formula, space group, method, remark, energy of mixing from MgCdZnS3 and MgCdZnSe3 in the Imm2 structure [meV/atom]
MgCdZnSe2S, "C2, #5", optB88-vdW, doubtful: it includes the strain energy of another functional's geometry, 7.773